Calculated properties

beta-NiAl | B3LYP | single-crystal elastic constant C33 218 GPa | single-crystal elastic constant C44 102 GPa | single-crystal elastic constant C66 102 GPa [experimental value: C44 = 116.8 GPa (single crystal)]
TiP-type MoC | DFT-PBEsol | single-crystal elastic constant C33 500 GPa | single-crystal elastic constant C44 192 GPa | single-crystal elastic constant C66 180 GPa
Er in #194 | AM05 | single-crystal elastic constant C33 94.3 GPa | single-crystal elastic constant C44 30.1 GPa | single-crystal elastic constant C66 30.9 GPa [experimental value: C33 = 85.5 GPa (hcp, single crystal, 298 K, adiabatic), C44 = 26.45 GPa (hcp, 300 K, adiabatic)]
Li2B4O7 in #110 | PBE0 | single-crystal elastic constant C33 41.8 GPa | single-crystal elastic constant C44 57.9 GPa | single-crystal elastic constant C66 58.9 GPa [experimental value: C33 = 54.7 GPa (single crystal, 298 K, plate resonance), C44 = 58.5 GPa (tetragonal (4mm), single crystal), C66 = 46 GPa (single crystal)]